Computed values

* fluorinated m-ZrO$_{2}$($\bar{1}$11) with 18.0 F/nm², reaction Zr* + 4 F* + 3 CH4(g) → Zr vacancy + ZrF(CH3)3(g) + 3 HF(g) at a top Zr atom (originally bonded to already come out onto the surface, 6.4 Å from its site, and has 6 F), reconstructed surface, 1.33 nm² cell: rev-vdW-DF2//r²SCAN+rVV10 (remark: r2SCAN+rVV10 missed its lab check on which materials etch; the surface has many rebuilt forms, and lower ones may exist; the surface is metastable, as it has a lower form) overall reaction energy, normalized per atom removed 9.30 eV
* Ti(CH$_{3}$NCH$_{2}$)(N(CH$_{3}$)$_{2}$)Cl$_{2}$ adsorbate on N–Ti-terminated TiN(100): RPBE//rev-vdW-DF2 (remark: the same calculation in rev-vdW-DF2 missed its lab check) ΔE$_{form}$, energy zero set by solid Ti and CH$_{4}$, NH$_{3}$, HCl and H$_{2}$ gases 0.89 eV
* one arsenic atom incorporated on the rhodium sublattice of RhAl at 4.3 Å below the Al/Rh-terminated (110) face: rev-vdW-DF2 (remark: this method missed its lab check on pure metals) ΔE$_{sub}$ (As from AsH$_{3}$(g) − 3/2 H$_{2}$(g), Rh to Rh(s)) 3.01 eV
* pristine NiSi(010) in the Pnma setting with b as the smallest lattice parameter, F atom (in C2F3O; bonded to C; one of 3 alike) of reacted CF3COOH (split into OH (on Si) and C2F3O (on Ni and Si)), areal coverage of 0.89 per square nanometer: PBEsol ΔSCF on r²SCAN+rVV10 geometries (remark: not checked against measurements; the thin slab distorts; the surface is metastable, as it has a lower form; other products may be lower) F 1s binding energy shift relative to F bonded to C in gas-phase CF$_{3}$COOH (work function of the adsorbate-free surface added) -3.05 eV
* the reaction CH* → C* + H* on Si-terminated tetragonal WSi2(112): harmonic transition-state theory on optB88-vdW//rev-vdW-DF2 (remark: the same calculation in rev-vdW-DF2 missed its lab check on barriers; the surface itself rearranges) base-10 logarithm of the forward reaction rate constant in s⁻¹ at 200 °C -5.6, base-10 logarithm of the forward reaction rate constant in s⁻¹ at 300 °C -2.3, base-10 logarithm of the forward reaction rate constant in s⁻¹ at 400 °C 0.0, common logarithm of the rate constant of the back reaction in s⁻¹ per site, at 300 °C and unit coverages 3.6
* Ga + Rb system (two neutral atoms in free space), lowest electronic state found, relative to the separated-atom limit: scalar-relativistic PBE0 (remark: not checked against measurements) interatomic potential energy U(r) at r = 0.6 Å 1043.6 eV, interatomic potential energy U(r) at r = 0.7 Å 578.3 eV, interatomic potential energy U(r) at r = 0.8 Å 336.8 eV, interatomic potential energy U(r) at r = 0.9 Å 208.3 eV, interatomic potential energy U(r) at r = 1 Å 135.0 eV, interatomic potential energy U(r) at r = 1.1 Å 90.08 eV
* am-Ga$_{2}$O$_{3}$, O atom (bonded to 3 Ga; 3.54 Å from the defect) at interstitial H (charge +1; as a hydroxyl; nearest metals Ga at 2.3 Å, Ga at 2.3 Å, Ga at 2.8 Å, Ga at 2.8 Å and Ga at 3.2 Å): r2SCAN (remark: such values missed their lab check; a learned potential made the glass) ¹⁷O quadrupole coupling C_Q (eQV_zz/h) 6.35 MHz, η (EFG) 0.37
* Si$_{2}$H$_{6}$ adsorption complex on OH-covered amorphous SiO$_{2}$, with 4.1 OH groups/nm², 0.69 intact molecules per nm²: r²SCAN+rVV10 (remark: one small patch, and a learned potential made the glass; the surface is metastable, as it has a lower form) closest-contact distance between adsorbate H and surface H atoms not bonded to each other 1.79 Å, largest change in Si-H bond length on adsorption 0.009 Å, largest Δd(Si-Si) on adsorption 0.007 Å